Computed values

When AlF<sub>3</sub>* → AlF<sub>2</sub>* + F* on Mo(321) is calculated with rev-vdW-DF2, the breaking Al-F bond distance at the TS is 2.63 Å, the magnitude of the imaginary vibrational wavenumber at the saddle point, slab kept rigid is 106 cm^-1, the net Bader charge on the adsorbate in the activated complex is -0.69 e and the zero-point vibrational energy correction to the forward reaction barrier is -0.02 eV.
When the reaction Al(N(CH3)2)F2* → Al(N(CH3)2)F* + F* on Al-terminated RuAl(100) is calculated with rev-vdW-DF2, the breaking Al-F bond distance at the TS is 3.32 Å, the magnitude of the imaginary vibrational wavenumber at the saddle point, slab kept rigid is 105 cm^-1, the net Bader charge on the adsorbate in the activated complex is -1.66 e and the zero-point vibrational energy correction to the forward reaction barrier is -0.04 eV.